DFT results

CaCuF5 (P-1, no. 2), La_Ca, 1 in every 4 substituted
functional: r2SCAN meta-GGA
remark: not the ground state
density of states within about 0.4 eV of the Fermi energy: 0.071 states/eV per atom
spin polarization P close to the Fermi level: -97.88 %
M_tot per cell: 7 μB
largest on-site spin moment: 1.181 μB

T′-lanthanum copper oxide, Ca_Cu, 1 in every 5 substituted
functional: vdW-DF3-opt1
remark: doubtful: a missing or small moment may come from starting with too little spin, or none
density of states within about 0.4 eV of the Fermi energy: 0.083 states/eV per atom